{"compound": "Gd2Mg2O5", "space_group": "Pnnm", "method": "r2SCAN", "maximum magnetic moment on an individual atom [Bohr magnetons]": 6.83, "net magnetization [T]": 0.00, "energy gain of the FM state over the most stable alternative spin configuration [meV per magnetic atom]": -3}